Simulation summary

substitutional Si at the Rh site of the Σ5 (310)[001] symmetric tilt grain boundary in CsCl-type RhAl, solute coverage of one atom per 0.84 nm² by GGA-PBEsol (remark: not checked against measurements; the solute relaxes over 1 Å off that site) → minimum segregation energy over all sites, relative to a substitutional site in bulk RhAl (negative if bound) -2.39 eV